First-principles data

Q: What does r²SCAN give for MnFeSn in Cmcm?
A: The total magnetic moment per atom is 0.0 μB per atom.